First-principles data

## BaPd2Bi2(010) slab (space group P21/m, No. 11)
DFT-r2SCAN results
E_surf: 0.65 J/m²

## Ba2GeS4 (space group P21/m, No. 11)
DFT-r2SCAN results
shear modulus G: 17 GPa
Young's modulus: 42 GPa

## MgCdSi2As4 (space group I-4, No. 82), start: r²SCAN
GW (G0W0@r2SCAN) results
calculated bandgap energy: 2.09 eV

## Ba3Zn3Ga2(010) slab (space group Cmcm, No. 63)
DFT-r2SCAN results
workfunction: 1.87 eV